Calculated properties

At the PBEsol on HSE06 geometries level, a H–P defect pair (H(i)–P(Si)) in β-silicon nitride (charge +1, spin 1/2, about C1 symmetry, nucleus: N with 3 Si at 1.73 to 1.75 Å, 2.75 Å from the atom with the most spin) (remark: this charge is never the stable one) shows an a_iso(¹⁴N) of 0.55 MHz, a ¹⁴N anisotropic hyperfine constant b (A∥ = a + 2b) of 0.85 MHz, an e²Qq/h (¹⁴N) of -2.20 MHz and an atomic spin population (Voronoi partitioning) of 0.013 electrons.